According to vdW-DF-cx, La replacing Y (3-fold site) in Y₅Ir₂Sb (I4/mcm) (10% La-doped) has a near-Fermi-level density of states (DOS, window half-width ≈ 0.4 eV) of 0.882 states/eV per atom.